Compound & Space group & Case & Theory & Result \\
\hline
Ru3Co2 & P-3m1 & - & LDA & net magnetization 0.3 Bohr magnetons per atom \\
AuHgPbP$_2$ & #8 & ε_[001] = -3.6%, uniaxial & PET-OMat-S (machine-learned potential) & strain energy per atom 3.081 meV atom⁻¹; σ$_{uniaxial}$ (tensile > 0) -1.209 GPa \\